Calculated properties

When Sn₂WNb₅ (P-4m2) is calculated with r²SCAN+SOC, the E_f is -0.16 eV atom⁻¹.